Simulation summary

r2SCAN predicts that Hf3Ga/a-Al2O3 (remark: a learned potential made the glass) has a vacuum work function of the separated metal slab of 3.62 eV and an unrelaxed W_sep of 2.74 J/m2.
r2SCAN gives Sb/a-ZrO2 (remark: a learned potential made the glass) a vacuum work function of the separated metal slab of 4.34 eV and an unrelaxed W_sep of 0.275 J/m2.
r2SCAN gives NbY/a-ZrO2 (remark: a learned potential made the glass) a vacuum work function of the separated metal slab of 3.10 eV and an unrelaxed W_sep of 4.16 J/m2.
r2SCAN predicts that V3Bi/a-HfSiO4 (remark: a learned potential made the glass) has a vacuum work function of the separated metal slab of 4.21 eV and an unrelaxed W_sep of 0.277 J/m2.
r2SCAN predicts that Ca/a-HfSiO4 (remark: a learned potential made the glass) has a vacuum work function of the separated metal slab of 2.74 eV.
r2SCAN gives Cu3Ir/a-ZrO2 (remark: a learned potential made the glass) a vacuum work function of the separated metal slab of 4.26 eV and an unrelaxed W_sep of 1.37 J/m2.
r2SCAN gives W3Ti/a-HfO2 (remark: a learned potential made the glass) a vacuum work function of the separated metal slab of 3.82 eV and an unrelaxed W_sep of 3.46 J/m2.
r2SCAN predicts that Pt3La/a-Al2O3 (remark: a learned potential made the glass) has a vacuum work function of the separated metal slab of 2.67 eV and an unrelaxed W_sep of 2.25 J/m2.
r2SCAN predicts that Cd3Mo on amorphous HfO2 (remark: a learned potential made the glass) has a vacuum work function of the separated metal slab of 3.87 eV and an unrelaxed W_sep of 0.763 J/m2.
r2SCAN predicts that Ta3Cr on amorphous ZrO2 (remark: a learned potential made the glass) has a vacuum work function of the separated metal slab of 3.98 eV and an unrelaxed W_sep of 3.50 J/m2.
r2SCAN predicts that Ni3Zr on amorphous Al2O3 (remark: a learned potential made the glass) has a vacuum work function of the separated metal slab of 3.65 eV and an unrelaxed W_sep of 2.11 J/m2.
r2SCAN predicts that Pb/a-ZrO2 (remark: a learned potential made the glass) has a vacuum work function of the separated metal slab of 3.85 eV and an unrelaxed W_sep of 0.194 J/m2.
r2SCAN gives Zr3Pt on amorphous ZrO2 (remark: a learned potential made the glass) a vacuum work function of the separated metal slab of 3.42 eV and an unrelaxed W_sep of 4.10 J/m2.
r2SCAN gives Sc/a-ZrO2 (remark: a learned potential made the glass) a vacuum work function of the separated metal slab of 3.19 eV and an unrelaxed W_sep of 5.10 J/m2.
r2SCAN gives RhZr/a-Al2O3 (remark: a learned potential made the glass) a vacuum work function of the separated metal slab of 3.35 eV and an unrelaxed W_sep of 2.98 J/m2.
r2SCAN gives CdPb/a-HfO2 (remark: a learned potential made the glass) a vacuum work function of the separated metal slab of 3.90 eV and an unrelaxed W_sep of 0.364 J/m2.
r2SCAN predicts that CoV on amorphous ZrO2 (remark: a learned potential made the glass) has a vacuum work function of the separated metal slab of 4.04 eV and an unrelaxed W_sep of 2.99 J/m2.
r2SCAN gives Ta3Sb/a-ZrO2 (remark: a learned potential made the glass) a vacuum work function of the separated metal slab of 4.19 eV and an unrelaxed W_sep of 1.16 J/m2.
r2SCAN gives WZr on amorphous HfO2 (remark: a learned potential made the glass) a vacuum work function of the separated metal slab of 3.35 eV and an unrelaxed W_sep of 3.03 J/m2.
r2SCAN predicts that LaTa/a-Al2O3 (remark: a learned potential made the glass) has a vacuum work function of the separated metal slab of 2.72 eV and an unrelaxed W_sep of 2.72 J/m2.
r2SCAN gives Pt/a-HfO2 (remark: a learned potential made the glass) a vacuum work function of the separated metal slab of 5.38 eV and an unrelaxed W_sep of 1.49 J/m2.
r2SCAN gives Ta3Pt/a-Al2O3 (remark: a learned potential made the glass) a vacuum work function of the separated metal slab of 4.11 eV and an unrelaxed W_sep of 2.88 J/m2.
r2SCAN gives MoRu/a-ZrO2 (remark: a learned potential made the glass) a vacuum work function of the separated metal slab of 4.25 eV and an unrelaxed W_sep of 2.79 J/m2.
r2SCAN gives Mn on amorphous ZrO2 (remark: a learned potential made the glass) a vacuum work function of the separated metal slab of 4.26 eV and an unrelaxed W_sep of 3.00 J/m2.
r2SCAN predicts that CuOs/a-Al2O3 (remark: a learned potential made the glass) has a vacuum work function of the separated metal slab of 4.21 eV and an unrelaxed W_sep of 1.30 J/m2.
r2SCAN predicts that Ru3Pt/a-Al2O3 (remark: a learned potential made the glass) has a vacuum work function of the separated metal slab of 4.80 eV and an unrelaxed W_sep of 1.42 J/m2.
r2SCAN predicts that OsTi/a-Al2O3 (remark: a learned potential made the glass) has a vacuum work function of the separated metal slab of 3.47 eV and an unrelaxed W_sep of 3.50 J/m2.
r2SCAN predicts that Mo3Ti/a-HfO2 (remark: a learned potential made the glass) has a vacuum work function of the separated metal slab of 3.88 eV and an unrelaxed W_sep of 3.01 J/m2.
r2SCAN gives Pb3Cr/a-HfO2 (remark: a learned potential made the glass) a vacuum work function of the separated metal slab of 3.89 eV and an unrelaxed W_sep of 0.537 J/m2.
r2SCAN gives AlNb/a-ZrO2 (remark: a learned potential made the glass) a vacuum work function of the separated metal slab of 4.12 eV and an unrelaxed W_sep of 2.41 J/m2.
r2SCAN gives Mg3Sn/a-HfSiO4 (remark: a learned potential made the glass) a vacuum work function of the separated metal slab of 3.46 eV.
r2SCAN gives RuSn/a-Al2O3 (remark: a learned potential made the glass) a vacuum work function of the separated metal slab of 4.41 eV and an unrelaxed W_sep of 0.255 J/m2.